Crystal, Symmetry, Method, Result
Co2FeW, "P4/mmm, No. 123", r²SCAN, reflectivity for light of wavelength 450 nm 61 %; reflectivity for light of wavelength 550 nm 66 %; reflectivity for light of wavelength 633 nm 66 %; reflectivity for light of wavelength 650 nm 66 %
AgCo2F9K3, "C2/m, No. 12", r²SCAN+U, V/N 14 Å³/atom
AuLa4SeTe2, "P2/m, No. 10", r²SCAN+rVV10, stiffness coefficient c11 96.1 GPa; stiffness coefficient c12 38.2 GPa; stiffness coefficient c13 48.4 GPa; stiffness coefficient c22 98.6 GPa; stiffness coefficient c23 51.5 GPa; stiffness coefficient c33 86.9 GPa
EuBr2, P4/n, r²SCAN+rVV10, μ_0M_s 0.89 T
Sc3Sn4Y2, "P2_1/c, No. 14", r²SCAN, maximum ρλ over the transport axes 73.8 ×10⁻¹⁶ Ω m²
Ag2O3Ti, "C2/c, No. 15", r²SCAN shifted to the HSE06 gap, refractive index n (λ → ∞) 2.38; electronic part of the relative permittivity (εel) 5.65; index of refraction n for 589 nm light 2.51; birefringence Δn at long wavelengths 0.064; Δn(589 nm) 0.095; energy at which direct absorption first reaches 1 per micrometre 3.10 eV
C4H9N7, "P2_1/m, No. 11", r²SCAN+rVV10, splitting of the top two valence bands 0.00 eV
Nb4Al, Fmmm, r²SCAN, 4d-projected electron count per Nb site in the occupied bands 4.3; occupied Nb 4d band centre relative to EF -1.72 eV; 3p-projected electron count per Al site in the occupied bands 2.1; occupied Al 3p band centre relative to EF -3.23 eV